Calculated properties

| formula | space group | functional | remark | result |
|---|---|---|---|---|
| SrAgP | #194 | HSE06+SOC | - | n_i(600 K) 7.1e+15 per cm³; n_i(900 K) 3.3e+17 per cm³ |
| Bi4Te3Se3 | Cm | r²SCAN+SOC | The undoped crystal's own electrons and holes change the coefficient by 10 μV/K or more up to 10¹⁸ per cm³ at 300 K, up to 10¹⁹ at 600 K and up to 10²⁰ at 900 K, and the second set's often at heavier doping and lower temperature too. Those values, of which some even have their sign reversed, hang on the gap, and on giving electrons and holes the same relaxation time. r2SCAN usually makes a gap too narrow. HSE06 gives these bands a gap of 0.21 eV | n_i(300 K) 3.1e+17 per cm³; n_i(600 K) 6.3e+18 per cm³; n_i(900 K) 2.3e+19 per cm³ |
| Cu2MgS2 | #164 | r²SCAN+SOC | - | n_i(900 K) 1.5e+16 per cm³ |
| Sb4S3 | #166 | HSE06+SOC | - | n_i(300 K) 2.2e+20 per cm³; n_i(600 K) 2.3e+20 per cm³; n_i(900 K) 2.4e+20 per cm³ |
| SrAg2Te2 | P-3m1 | r²SCAN+SOC | - | n_i(600 K) 8.2e+13 per cm³; n_i(900 K) 9.3e+15 per cm³ |
| Sb2OSeS | #12 | r²SCAN+SOC | The undoped crystal's own electrons and holes change the coefficient by 10 μV/K or more up to 10¹⁸ per cm³ at 900 K, and the second set's often at heavier doping and lower temperature too. Those values hang on the gap, and on giving electrons and holes the same relaxation time. r2SCAN usually makes a gap too narrow. HSE06 gives these bands a gap of 1.57 eV | n_i(600 K) 1.2e+15 per cm³; n_i(900 K) 1.2e+17 per cm³ |
| Sr3InP3 | #62 | r²SCAN+SOC | The undoped crystal's own electrons and holes change the coefficient by 10 μV/K or more up to 10¹⁸ per cm³ at 900 K, and the second set's often at heavier doping and lower temperature too. Those values hang on the gap, and on giving electrons and holes the same relaxation time. r2SCAN usually makes a gap too narrow. HSE06 gives these bands a gap of 1.42 eV | n_i(600 K) 1.5e+15 per cm³; n_i(900 K) 1.1e+17 per cm³ |
| BaAgBiSe3 | P21/m | HSE06+SOC | - | n_i(600 K) 6.7e+15 per cm³; n_i(900 K) 3e+17 per cm³ |
| Ag5PTe2S4 | #38 | HSE06+SOC | - | n_i(300 K) 2e+18 per cm³; n_i(600 K) 2.3e+19 per cm³; n_i(900 K) 6.6e+19 per cm³ |
| Cu2GeO3 | #44 | r²SCAN+SOC | The undoped crystal's own electrons and holes change the coefficient by 10 μV/K or more up to 10²⁰ per cm³ at 300 K, up to 10²¹ at 600 K and up to 10²¹ at 900 K, and the second set's often at heavier doping and lower temperature too. Those values, of which some even have their sign reversed, hang on the gap, and on giving electrons and holes the same relaxation time. r2SCAN can close a real gap. HSE06 gives these bands a gap of 1.30 eV | n_i(300 K) 1.8e+19 per cm³; n_i(600 K) 5.9e+19 per cm³; n_i(900 K) 1.3e+20 per cm³ |
| Ga8As7N | #216 | r²SCAN+SOC | The undoped crystal's own electrons and holes change the coefficient by 10 μV/K or more up to 10²⁰ per cm³ at 300 K, up to 10²⁰ at 600 K and up to 10²⁰ at 900 K, and the second set's often at heavier doping and lower temperature too. Those values, of which some even have their sign reversed, hang on the overlap, and on giving electrons and holes the same relaxation time. r2SCAN can close a real gap. HSE06 gives these bands no gap | n_i(300 K) 4.6e+19 per cm³; n_i(600 K) 9.2e+19 per cm³; n_i(900 K) 1.4e+20 per cm³ |
| ZrCuSiAs-type LaZnAsO | - | HSE06+SOC | - | n_i(600 K) 2.1e+14 per cm³; n_i(900 K) 2.3e+16 per cm³ |
| BaGe7P12 | #148 | HSE06+SOC | - | n_i(900 K) 1.4e+16 per cm³ |
| BiSbTe3 | #160 | HSE06+SOC | - | n_i(300 K) 1.3e+18 per cm³; n_i(600 K) 1e+19 per cm³; n_i(900 K) 3e+19 per cm³ |
| Hf2Ni2AlSb | #122 | HSE06+SOC | - | n_i(300 K) 2.8e+14 per cm³; n_i(600 K) 4e+17 per cm³; n_i(900 K) 6.4e+18 per cm³ |
| Cu2BeSnSe4 | I-4 | HSE06+SOC | - | n_i(600 K) 5e+14 per cm³; n_i(900 K) 5e+16 per cm³ |